PrO(NO3) (space group Aem2); r2SCAN+rVV10 shifted to the HSE06 gap; refractive index along the a axis at 589 nm: 1.86; n (E ∥ b, λ = 589 nm): 1.92; refractive index for 589 nm light polarised parallel to the c-axis: 1.81
SrCaRu2O8 (space group P-3m1), 99Ru Mössbauer spectrum; r²SCAN; Ru IS vs. Ru metal: 0.46 mm/s; ruthenium nuclear quadrupole coupling e²Qq: 0.26 mm/s; principal EFG component V_zz at the Ru site: 3.42 ×10²¹ V/m²; Ru quadrupolar asymmetry parameter η_Q: 0.03